an added indium atom in densified amorphous SiO2 (charge state 0, averaged over the lowest-energy site in each cell) was studied in r²SCAN (remark: the glass is a bond-switching model), where its Bader charge of In equals 0.45 e and its M_tot equals 1 μB.
Within rev-vdW-DF2, the band of the bend of OH bonded to two Hf (the lower in wavenumber of 2 such; one mode per cell) at the reacting site after the step O-H* + ZrCl4 → O-ZrCl3* + HCl on hydroxylated monoclinic HfO2(-111) slab carrying 2.3 bridging and 2.3 terminal OH groups per square nanometer (simulation cell of 1.3 nm²) (remark: such values missed their lab check in r2SCAN+rVV10; the product may have lower forms) is found to have a vibrational frequency in the harmonic approximation of 930 cm-1.
Germanium diffusion via vacancies in hexagonal vanadium mononitride (space group P-6m2) (on the V sublattice, in a pair with one V vacancy) was studied in optB86b-vdW on r2SCAN geometries (remark: the same calculation in r2SCAN missed its lab check; a structure wasn't relaxed in its final electronic state), where its Q at fixed vacancy concentration equals 2.28 eV.
Cleavage fracture on a (0001) plane decorated with Nb_Ru substitutional defects in hexagonal ruthenium metal (space group P63/mmc) (Γ_Nb = 3.95 nm⁻² (1 per 4 primitive 2D cells), cell charge q = 0, cleavage between atomic planes spaced by 2.13 Å, pre-cleavage state with Nb in the host) was studied in r²SCAN, where its Bader charge on Nb equals 1.31 e, its d_min(Nb-Ru) equals 2.704 angstrom and its dilation normal to the plane of the sheet equals 0.05 angstrom.
gaseous LaCp2H (name: bis(cyclopentadienyl)hydridolanthanum) was studied in ωB97X-D3(BJ), where its net atomic charge of lanthanum in the Hirshfeld scheme equals 0.64 e, its q_Hirshfeld per Cp ligand equals -0.17 e and its net Hirshfeld charge on the single-atom hydrogen ligand of the central lanthanum equals -0.29 e.
Within r²SCAN, an O atom (bonded to 1 In and 3 Zn; 3.48 Å from the defect) at an O vacancy holding one H (charge -1; as H on metal; the missing O was bonded to 4 Zn; nearest metals Zn at 1.7 Å, Zn at 1.7 Å, Zn at 1.9 Å, Zn at 2.3 Å and Zn at 3.2 Å) in amorphous In-Zn oxide (In:Zn = 1:2) (remark: not checked against measurements; a learned potential made the glass; it may ionize in a larger cell; metals trap two of the electrons, and in HSE06 such forms are almost never as stable as charge +1; without the cell's charged background, about 0.2 eV higher per unit of positive charge; with the core hole its sign may differ) is found to have an initial-state chemical shift of the O 1s binding energy from its mean in the defect-free film of -0.25 eV and an initial-state contribution to the O 1s binding energy shift, referenced to the same atom with no defect present of -0.23 eV.
ZnSe:Na (F-43m, [Na] = 1.4×10²¹ cm⁻³, 6.25% of the Zn sublattice) (neutral dopants in a periodic supercell, undoped r2SCAN lattice parameters, without SOC) was studied in HSE06 on r2SCAN geometries (remark: this method missed its lab check), where its calculated shift in bandgap energy from the undoped to the doped crystal (host-like band edges) equals 0.086 eV.
An O atom (bonded to 4 Zn at 1.94 to 2.00 Å) (the 3rd highest in coupling of 3 such) in amorphous In-Zn oxide (In:Zn = 1:5) (defect-free, quenched sample 3) was studied in r2SCAN with semicore states (remark: such values missed their lab check; a learned potential made the glass), where its ¹⁷O quadrupolar coupling constant C_Q equals 1.45 MHz.
The perfect dislocation of pure screw character in cubic indium(III) phosphide (space group F-43m) (Burgers vector 1/2⟨110⟩, line along ⟨110⟩, core structure: glide set, reconstructed with a double period, dipole array with cores 20 Å apart) was studied in r²SCAN (remark: not checked against measurements), where its minimum bond angle in the dislocation core equals 90 degrees, its θ_max at the core equals 128 degrees, its min. ΔV_Voronoi/V_bulk at the core equals -4.2 % and its most positive relative deviation of a core atom's Voronoi cell volume from its bulk value equals 11.0 %.
Within rev-vdW-DF2, the band of the Si-O stretch of O bonded to Hf and Si (mixed with the antisymmetric Hf-O stretch of O bonded to Hf and Si; the lower in wavenumber of 2 such; one mode per cell) at the reacting site before the step (O)2HfCl2* + H2O → (O)2HfCl(OH)* + HCl (earlier: HfCl4 binds at O-H and loses Cl as HCl, then the grafted group loses Cl as HCl to another O-H) on amorphous SiO2 surface carrying 4.1 × 10¹⁴ OH/cm² (simulation cell of 1.5 nm²) (remark: one small patch, and a learned potential made the glass) is found to have a ⟨d⟩ of the stretching bonds of 1.616 angstrom.
Within r2SCAN ΔSCF, a substitutional osmium impurity at the titanium site (OsTi) in tetragonal STO (space group I4/mcm) (charge +4, atom: Ti with 6 O at 1.92 to 2.01 Å, 5.5 Å from the defect) (remark: such values missed their lab check, which had only other elements) is found to have a Ti 2p core-electron binding energy shift (ΔCEBE) relative to the pristine lattice of 0.13 eV, an initial-state contribution to the Ti 2p core-level shift relative to the perfect crystal of 0.10 eV and a final-state contribution to the Ti 2p core-level shift relative to the perfect crystal of 0.03 eV.
Within r²SCAN, a substitutional titanium impurity at the silicon site paired with nitrogen in an interstitial position (Ti(Si)–N(i)) in 4H-silicon carbide (4H polytype, charge 0, Cs symmetry, local vibrational mode: the highest of 2, mainly a stretch of C-N) is found to have a ν_harm(¹⁵N) − ν_harm(¹⁴N) for isotopic substitution of the defect N of -26.1 cm-1 and a harmonic wavenumber shift on replacing ¹²C with ¹³C at a neighboring site 1.34 Å from the defect N atom of -22.6 cm-1.
A substitutional lanthanum impurity at the zirconium site paired with a vacancy on the oxygen sublattice (LaZr–VO) in monoclinic zirconium dioxide (charge 0, spin 1/2, on the O site with 3 Zr at a mean 2.09 Å, about C1 symmetry, nucleus: O with 4 Zr at 2.15 to 2.33 Å, 2.15 Å from the atom with the most spin) was studied in HSE06, where its isotropic hyperfine parameter a for ¹⁷O equals -9.62 MHz, its anisotropic part b of the ¹⁷O hyperfine interaction (A∥ = a_iso + 2b) equals -4.64 MHz, its eQV_zz/h at the ¹⁷O nucleus equals 0.49 MHz, its EFG asymmetry parameter η equals 0.62, its atomic spin population (Voronoi partitioning) equals 0.079 electrons and its spin-up minus spin-down s occupation in the atom's PAW sphere equals 0.001 electrons.
A substitutional oxygen impurity at the arsenic site paired with a substitutional tellurium impurity at the arsenic site (OAs–TeAs) in zinc-blende gallium(III) arsenide (charge +1, spin 1/2, about C1 symmetry, nucleus: Ga with 4 As at 2.45 Å, 4.05 Å from the atom with the most spin, the lower in isotropic coupling's size of 2 such) was studied in DD-PBE0 on HSE06 geometries (remark: this charge is never the stable one; the isotropic part lacks core polarization), where its isotropic hf interaction constant a of ⁶⁹Ga equals 118 MHz and its b(⁶⁹Ga) (axial hf term, A∥ = a + 2b) equals 4.96 MHz.
SiI3OH* dissociating to SiI3* + OH* on Mo/Si-terminated tetragonal MoSi2 (110) was studied in r2SCAN+rVV10//rev-vdW-DF2 (remark: not checked against measurements), where its surface reaction energy ΔE, each adsorbate in its own cell equals 0.03 eV.
Cleavage along the (10-11) plane of hexagonal titanium diboride (space group P6/mmm) (AlB2 type structure, separation across a 1.36 Å gap, B/B terminations) was studied in r²SCAN, where its surface broken bond density D_b equals 55.7 per nm² and its constrained (uniaxial-strain) modulus M normal to the plane equals 623 GPa.